Computed values

[DFT (PBEsol)] monoclinic ordered In₀.₃₇₅Al₀.₆₂₅N (space group Pm, No. 6): total (electronic + ionic) dielectric constant = 10.3
[DFT (PBEsol)] rhombohedral Pb₂ZrTiO₆ (lead zirconate titanate 50/50) (space group R3m, No. 160): total (electronic + ionic) dielectric constant = 140.4 [expt.: PbZr0.5Ti0.5O3 (alloy): static permittivity 1800]
[DFT (PBE)] wurtzite aluminium antimonide, +1% biaxial strain in the (11-20) plane, other dimensions held (remark: doubtful): total (electronic + ionic) dielectric constant = 13.4 [expt.: unstrained AlSb (zincblende, F-43m): static permittivity 11]
[DFT (PBE)] ZrO2 (space group P42/nmc): total (electronic + ionic) dielectric constant = 92.2 [expt.: static permittivity 26 (tetragonal, ceramic, 298 K, at 100 kHz)]